First-principles data

We ran PBEsol on Pb$_{3}$TeSeBr$_{2}$ [P-1, No. 2] and found that its E$_{form}$ is -0.7 eV atom⁻¹.
We ran PBEsol on Au$_{4}$Pd [I4/m, No. 87] and found that its E$_{form}$ is -0.1 eV atom⁻¹.
We ran r2SCAN on YLaNa$_{2}$Te$_{4}$ [P2/m, No. 10] and found that its E$_{form}$ is -1.6 eV atom⁻¹.
We ran PET-OMAD-S (machine-learned potential) on Pt$_{2}$TaHfSi$_{2}$ [Pmn2$_{1}$, No. 31] and found that its E$_{form}$ is -1.0 eV atom⁻¹.
When Ge8S3Se3Te2 [Cm] is calculated with r2SCAN+rVV10, the E$_{form}$ is -0.2 eV atom⁻¹.
When Nb3B2 [P4/mbm] is calculated with HSE06, the E$_{form}$ is -0.8 eV atom⁻¹.
We ran SG4 on Y9Zn2Ga [Cmmm] and found that its E$_{form}$ is -0.2 eV atom⁻¹.
We ran MACE-MPA-0 (machine-learned potential) on Co$_{2}$Fe$_{2}$Mn$_{3}$ [R3m, No. 160] and found that its E$_{form}$ is 0.1 eV atom⁻¹.
When Ta2Ni3Al [P63/mmc] is calculated with HSE06 (remark: doubtful: it includes the strain energy of another functional's geometry), the E$_{form}$ is -0.3 eV atom⁻¹.
When Cu$_{2}$Ni$_{3}$Co$_{2}$ [Cm, No. 8] is calculated with BLYP (remark: doubtful: it includes the strain energy of another functional's geometry), the E$_{form}$ is 0.1 eV atom⁻¹.
When Pt$_{2}$BaAs$_{2}$ [I4/mmm, No. 139] is calculated with PBEsol, the E$_{form}$ is -0.8 eV atom⁻¹.
We ran OFR2 on Ni$_{2}$YSb$_{2}$ [P4/nmm, No. 129] (remark: doubtful: it includes the strain energy of another functional's geometry) and found that its E$_{form}$ is -0.6 eV atom⁻¹.
When Y3RhPd2InSn2 [Amm2] is calculated with r2SCAN+SOC (remark: doubtful: it includes the strain energy of another functional's geometry), the E$_{form}$ is -1.0 eV atom⁻¹.
We ran BEEF-vdW on Au$_{4}$Pd$_{4}$Hf [I4/mmm, No. 139] (remark: doubtful: it includes the strain energy of another functional's geometry) and found that its E$_{form}$ is -0.4 eV atom⁻¹.
We ran HSE06 on Ce$_{2}$S$_{3}$O [Pn-3m, No. 224] and found that its E$_{form}$ is -2.1 eV atom⁻¹.
When UPTe [I4/mmm, No. 139] is calculated with r2SCAN (remark: doubtful: it includes the strain energy of another functional's geometry), the E$_{form}$ is -0.9 eV atom⁻¹.
We ran PBEsol on NiRu$_{3}$Zr$_{2}$Ge$_{3}$ [Amm2, No. 38] and found that its E$_{form}$ is -0.5 eV atom⁻¹.
We ran HSE06 on CuAgBa$_{2}$ [R3m, No. 160] (remark: doubtful: it includes the strain energy of another functional's geometry) and found that its E$_{form}$ is -0.1 eV atom⁻¹.
When KAgZrF6 [P312] is calculated with r2SCAN (remark: doubtful: it includes the strain energy of another functional's geometry), the E$_{form}$ is -3.2 eV atom⁻¹.
When SnCd$_{3}$PbTe$_{5}$ [Cm, No. 8] is calculated with r2SCAN, the E$_{form}$ is -0.4 eV atom⁻¹.
When NbZrHf$_{2}$N$_{4}$ [I-4m2, No. 119] is calculated with HSE06 (remark: doubtful: it includes the strain energy of another functional's geometry), the E$_{form}$ is -1.6 eV atom⁻¹.
When AgZnCuY$_{3}$ [I4/mmm, No. 139] is calculated with vdW-DF3-opt1, the E$_{form}$ is -0.3 eV atom⁻¹.
We ran SevenNet-0 (machine-learned potential) on a 2D sheet of CuBr$_{2}$ [C2/m, No. 12] (1 layer thick) (remark: doubtful: it includes the strain energy of another functional's geometry) and found that its E$_{form}$ is -0.4 eV atom⁻¹.
When CoRhP [P4/nmm, No. 129] is calculated with LDA (remark: doubtful: it includes the strain energy of another functional's geometry), the E$_{form}$ is -0.7 eV atom⁻¹.